Simulation summary

According to DFT (PBEsol), the copper aluminum titanium selenide CuAlTiSe4 (#82) (remark: doubtful) has a hole mass (harmonic mean over directions) of 0.789 m_e.

At the MACE-MPA-0 (machine-learned potential) level, the calcium tin magnesium selenide Ca2SnMg2Se5 (#107) (remark: without LO-TO splitting) shows a highest zone-center phonon of 234 cm-1.

According to PET-OMAD-S (machine-learned potential), the yttrium niobium oxide Y3NbO7 (#63) (+0.8% biaxial strain in the (001) plane) has a volume of 13 Å³/atom.

According to MS0, PbGe3C2 (#156) (remark: doubtful) has a density of states within about 0.2 eV of the Fermi level of 0.104 states/eV per atom.